PBEsol predicts that polar orthorhombic (Pca21) ZrO2 with Ca on 3.12% of the cation sites and compensating vacancies on 1.56% of the O sites ((001) film at -3% biaxial strain, one quasi-random Zr31CaO63 cell, uniform polarization reversal through the tetragonal structure) (remark: the same calculation in r2SCAN+rVV10 missed its lab check; real films switch at far lower fields) has an intrinsic coercive field from the path's steepest slope (forward) of 8.4 MV/cm and an intrinsic coercive field from the path's steepest slope (backward) of 7.9 MV/cm.
r2SCAN ΔSCF on r2SCAN+rVV10 geometries predicts that a Sn atom (bonded to 4 N, and to O of the surface) of intact adsorbed Sn(NMe2)4 on amorphous HfO₂ with a surface OH density of 6.7 nm⁻² (coverage 0.84 per nm²) (remark: its lab check passed, but had no case like this; one small patch, and a learned potential made the glass; its calibration, in a metal, may not carry over; at best metastable, as a reacted form is lower; a bond of the surface opens) has a core-level Sn 3d5/2 binding energy (from the vacuum level of the adsorbate-free surface, calibrated to one measured line) of 491.07 eV.
ωB97X-D3(BJ) predicts that the product complex of the gas-phase silylation Cu(iPr-amd) + Si2H6 → Cu(SiH3) + SiH3N(C(CH3)(NCH(CH3)2))(CH(CH3)2) (singlet; iPr-amd: N,N'-diisopropylacetamidinate) has an entropy at 298 K and 1 bar relative to the separated reactants of -170.0 J/(mol K) and a total Hirshfeld charge on the first reactant's atoms of 0.29 e.
r²SCAN gives an O atom (bonded to 3 In; 3.02 Å from the defect) at an O vacancy holding two H (charge 0; as two H on metals; the missing O was bonded to 1 In, 1 Ga and 1 Zn; nearest metals Zn at 1.9 Å, Ga at 1.9 Å, In at 2.3 Å, Zn at 3.4 Å and Zn at 3.5 Å) in In-Ga-Zn oxide (amorphous, 5:1:6 metal atomic ratio) (remark: such values missed their lab check; a learned potential made the glass) a quadrupole coupling C_Q of ¹⁷O of 3.39 MHz and a field-gradient asymmetry η of 0.85.